Simulation summary

According to Tersoff (force field), 4H-Ge (uniaxial strain ε = +1% along [0001]) has a total energy per atom referenced to zero strain of 1.083 meV/atom and an applied uniaxial stress (σ > 0 for tension) of 1.526 GPa.

According to PET-OMat-S (machine-learned potential), TiPtRu₂ (P2₁/m) has a lowest zone-center optical phonon frequency (negative if imaginary) of 97.85 1/cm.

At the HSE06 hybrid DFT level, Ir₅Cu (P4/mmm) shows a density of states N(E) averaged over approximately E_F ± 0.2 eV of 0.689 states/eV per atom.

At the DFT (PBEsol) level, UNCl (P4/nmm) (uniaxial strain ε = +3% along [001]) (remark: doubtful) shows a density of states N(E) averaged over approximately E_F ± 0.2 eV of 1.699 states/eV per atom and a degree of spin polarisation around E_F of 99.08 %.

According to DFT-LDA, Pb₄ZnSeTe₄ (R3m) (remark: doubtful: it includes the strain energy of another functional's geometry) has a heat of formation of -0.34 eV/atom.

At the DFT (PBEsol) level, Mn3Se4 (P63/m) shows a V/N of 18.8 Å^3/atom.

According to BEEF-vdW, MnPtSe₄ (C2/m) (remark: doubtful: it relaxed to a cell whose proportions differ from the given one's by over 8%) has an isotropic shear modulus μ (Hill approximation) of 11.39 GPa, a polycrystalline Young's modulus (Hill) of 28.22 GPa, a maximum local spin moment of 3.152 μ_B and a Voigt-Reuss-Hill Poisson ratio ν_VRH of 0.239.

At the r2SCAN meta-GGA level, CaYPd₄Si₂P₂ (P4mm) (uniaxial strain ε = +1% along [110]) shows a density of states N(E) averaged over approximately E_F ± 0.2 eV of 0.383 states/eV per atom, a total energy per atom referenced to zero strain of 0.504 meV/atom and an applied uniaxial stress (σ > 0 for tension) of 0.949 GPa.

At the DFT (PBEsol) level, KNaTa₂O₆ (Amm2) (remark: without LO-TO splitting) shows a highest optical phonon frequency at Γ of 875 1/cm.

At the PBEsol0 level, Pb₃Nb₂O₈ (R3̄m) shows a calculated E_g^dir of 5.005 eV.

At the TM level, RbMgCuTe₂ (I4̄m2) shows an electron effective mass of 0.19 m0.

According to MS-B86bl, Li3VSSe3 (R3m) has a V/N of 30.2 Å^3/atom.